First-principles data

A surface Ru atom (bonded to H and 9 Ru, and to C of the adsorbate; 0.1 Å above the adsorbate-free surface's top heavy atom; one of 4 alike) beside reacted HfCp2Me2 (split into C11H13Hf (on Ru) and CH3 (on Ru)) on adsorbate-free Ru (0001) facet (surface concentration Γ = 0.99 nm⁻²) was studied in r²SCAN ΔSCF on r²SCAN+rVV10 geometries (remark: its lab check passed, but had no case like this; other products may be lower), where its binding energy E_b of the ruthenium 3d5/2 level with respect to the Fermi energy after calibration to one experimental line equals 279.71 eV, its ruthenium 3d5/2 core-electron binding energy shift (ΔCEBE) from the same level in the substrate equals -0.28 eV, its initial-state part of BE(Ru 3d5/2) − BE(substrate Ru 3d5/2) equals -0.24 eV and its final-state contribution to the Ru 3d5/2 core-level shift relative to the substrate peak equals -0.04 eV. Within transition-state theory on r²SCAN+rVV10, methoxo(methyl)bis(methylcyclopentadienyl)hafnium adsorbed on bare (110) face of tungsten (supercell area 1.13 nm², p_gas = 10 Pa) (remark: crowded by its periodic images; the adsorbed molecule has a nearly broken bond) is found to have a log10(θ) at adsorption-desorption equilibrium for the intact molecule, 250 °C, reactions ignored of 0.0. A surface Co atom (bonded to 7 Si, and to S of the adsorbate; 0.5 Å below the adsorbate-free surface's top heavy atom) beside reacted H2S (split into SH (on Co and Si) and H (on Co)) on bare CoSi2(111), ending in a Si-Co-Si trilayer (coverage 0.91 per nm²) was studied in r²SCAN ΔSCF on r²SCAN+rVV10 geometries (remark: its lab check passed, but had no case like this; other products may be lower), where its cobalt 2p3/2 core-electron binding energy shift (ΔCEBE) from the same level in the substrate equals -0.17 eV, its initial-state part of BE(Co 2p3/2) − BE(substrate Co 2p3/2) equals -0.02 eV and its final-state contribution to the Co 2p3/2 core-level shift relative to the substrate peak equals -0.15 eV. A Cl atom (bonded to 3 Cu of the surface; one of 2 alike) of reacted CCl4 (split into CCl2 (on Cu) and 2 × Cl (on Cu)) on adsorbate-free Cu (111) facet (surface concentration Γ = 1.14 nm⁻²) was studied in r²SCAN+rVV10 (remark: other products may be lower), where its shortest adsorbate–surface Cl–Cu distance equals 2.34 Å, its max. Cl-Cu bond length (adsorbate-substrate) equals 2.39 Å and its vertical distance above the highest heavy atom of the adsorbate-free surface equals 1.9 Å. Within hybrid DFT (HSE06), missing O atom near the interface of amorphous Al₂O₃ with amorphous InGaZn₄O₇ (a-Al₂O₃ side, 0.1 Å from interface 1, local coordination 2 Al + 2 Zn) (remark: one site in one model; a metastable level; not converged with the cell's size; this method missed its lab check; includes rebonding) is found to have a vertical charge transition level above the VBM of amorphous InGaZn₄O₇ (charge 0 → +1) of 1.06 eV, a structural relaxation energy after vertical charging, q = 0 to q = +1 of 1.18 eV and a configuration-coordinate difference ΔQ between the +1 and 0 charge states of 13.0 amu^½ Å. Within r²SCAN+rVV10 + spin-orbit coupling, Ta substituting for W adjacent to V_S in free-standing monolayer 2H-WS₂ (remark: a carrier spreads over the cell; such values missed their lab check) is found to have an ε(0/-) − E_v of 0.42 eV, an E_c − ε(0/-) of 1.29 eV and a defect level ε(0/-1) with respect to the vacuum level of -5.30 eV. The reaction [C5H4N]* + MoO2Cl2 → Cl* + [C5H4N]MoO2Cl* at a full inhibitor layer of pyridine (bound by pyridine → C5H4N* + H*; 3.8 per nm²) on bare C54-TiSi2(001) (1.57 nm² cell) was studied in rev-vdW-DF2//r²SCAN+rVV10 (remark: not checked against measurements; from a constrained structure, not a true saddle; the adsorbed precursor is ionized, so this holds only at about one per cell; the slab has a lower form), where its surface reaction barrier starting from the adsorbed state equals 1.07 eV. the reaction SiN(C(CH3)(NCH(CH3)2))(CH(CH3)2)* → iPr-amd* + Si* on Ni/Si-terminated NiSi(111) (iPr-amd: N,N'-diisopropylacetamidinate) was studied in RPBE//rev-vdW-DF2 (remark: the barrier may be too low, as DFT didn't follow the whole path), where its activation energy (E_a) relative to the adsorbed reactant state equals 0.91 eV. Within transition-state theory on ωB97M-V//PBE0-D3(BJ), the gas-phase reaction IrBr3 + NH3 → IrBr2(NH2) + HBr (remark: not checked against measurements; a ground state's spin is unsure; the products need a change of spin; the barrier from the reactants' complex may be much higher) is found to have a base-10 logarithm of the per-molecule reaction rate in s⁻¹ at 200 °C and p(co-reactant) = 100 Pa of 0.1, a base-10 logarithm of the per-molecule reaction rate in s⁻¹ at 300 °C and p(co-reactant) = 100 Pa of 0.6 and a base-10 logarithm of the per-molecule reaction rate in s⁻¹ at 400 °C and p(co-reactant) = 100 Pa of 1.0. Within ωB97X-D3(BJ), gaseous BCl(OiPr) (name: chloro(isopropoxo)boron) is found to have a zero-point vibrational energy of 2.810 eV. Within scalar-relativistic LDA, an isolated neutral Mn–Fe atom pair (most stable electronic state found, E = 0 for the dissociated atoms) (remark: not checked against measurements) is found to have a V(r = 1.1 Å) of 26.06 eV, a V(r = 1.2 Å) of 12.20 eV, a V(r = 1.3 Å) of 4.908 eV, a V(r = 1.4 Å) of 1.102 eV, a V(r = 1.5 Å) of -0.897 eV and a V(r = 1.6 Å) of -1.790 eV. Within r²SCAN-D4/SMD//B3LYP-D4, the aqueous cleavage of the Si-O bond of SiF3-OAs(OH)2 (a cluster model of arsenic-doped oxide) by acid hydrolysis with H3O⁺ (associative attack at 1 molar etchant, with 3 more water molecules included explicitly) (remark: this method missed its lab check; in ωB97M-V/SMD it lies below a neighboring minimum, so is no barrier from that side; probably too high, as the hydronium must stay beside the bond) is found to have a ΔG(TS3, H transfer) vs. separated reactants at 25 °C of 37.6 kJ/mol.